According to r2SCAN, CoWN$_2$ [R3m] has a magnetization M of 0.00 μ_B/atom. At the r2SCAN level, Ba$_2$CuNbO$_6$ [I4/mmm] shows a magnetization M of 0.00 μ_B/atom.